Computed values

According to PBE0-D3(BJ)//ωB97X-D3(BJ), gaseous CoF2(OH)⁺ (sextet, cation of: difluoro(hydroxo)cobalt) (remark: the quartet is spin-contaminated, so the true gap may differ much; a ground state's spin is unsure) has an electronic energy of the quartet relative to the sextet of 0.14 eV. At the PBE0-D3(BJ)//ωB97X-D3(BJ) level, gaseous WHCl⁻ (sextet, anion of: chlorohydridotungsten) shows an electronic energy of the quartet relative to the sextet of 0.52 eV.